Simulation summary

According to HSE06, Mg₂TiSnO₆ (space group R3̄) has a calculated band gap of 5.29 eV.

According to DD-r²SCANH with spin-orbit coupling, AgCu2TaTe2S2 (space group Cmm2) has a calculated band gap of 2.10 eV.

At the r²SCAN level, Sn₅Ge (space group P4₂/n) shows a calculated band gap of 0.00 eV.

At the r²SCAN level, SmAl₄C₃N (space group Cm) (remark: 4f levels left out) shows a calculated band gap of 0.76 eV.

According to HSE06+D3, 18H-silicon carbide (space group P3m1) has a calculated band gap of 3.10 eV. In the lab, SiC (6H, P63mc) shows a band gap of 3.05 eV (298 K).

At the r²SCAN level, La₃AsSe₃ (space group R3c) shows a calculated band gap of 1.24 eV.

At the HSE06 level, Mg₇Hg₇ZnMoSe₈S₈ (space group Pm) shows a calculated band gap of 0.00 eV.

At the GW (G0W0@r²SCAN) level, KBeSiH₅ (space group C2/m) shows a calculated band gap of 5.61 eV.

According to HSE06, InGa₃Sb₃As (space group P3m1) has a calculated band gap of 0.54 eV.

According to HSE06, BaSr₈Mo₃O₁₈ (space group P1) has a calculated band gap of 3.65 eV.

According to GW (G0W0@r²SCAN), TaVO₅ (space group Pnma) has a calculated band gap of 4.27 eV.

At the r²SCAN level, ZnMoTeO₆ (space group P2₁2₁2) shows a calculated band gap of 3.34 eV.